Computed values

MoCrAs4 (Cm) was studied in r²SCAN, where its volume equals 17 Å^3/atom.
Within r²SCAN, intermetallic ThAgSn (P63/mmc) is found to have a Sn-site Vzz of -3.71 ×10²¹ V/m² and an asymmetry parameter of the electric field gradient at Sn of 0.00.
FrAgPS3 (C2/m) was studied in r2SCAN+rVV10, where its avg. Bader charge (Fr) equals 0.84 e, its avg. Bader charge (Ag) equals 0.33 e, its avg. Bader charge (P) equals 1.33 e and its avg. Bader charge (S) equals -0.83 e.
Within r²SCAN, intermetallic Nb7Pt (R-3m) is found to have a product of resistivity and electron mean free path along the least favourable axis of 11.4 ×10⁻¹⁶ Ω m².
Rb2Zn2TeO6 (C2/m) was studied in r²SCAN, where its CBM effective mass equals 0.40 m₀.
the magnesium indium vanadium chloride MgInVCl6 (C2) was studied in r2SCAN+U+rVV10, where its hole effective mass at 2° from the c* axis equals 0.53 m₀, its effective hole mass along a direction 2° from the a axis equals 0.83 m₀ and its effective mass of holes in the b direction equals 1.4 m₀.
the strontium platinum antimonide SrPt3Sb2 (C2/m) was studied in r²SCAN, where its DOS at the Fermi level equals 0.45 per eV per atom.
intermetallic PdPt3Cu2 (Fddd) was studied in r²SCAN, where its Pd 4d projected DOS at the Fermi level (states/eV per Pd atom) equals 1.14, its Pt 5d projected DOS at the Fermi level (states/eV per Pt atom) equals 1.21 and its Cu 3d projected DOS at the Fermi level (states/eV per Cu atom) equals 0.35.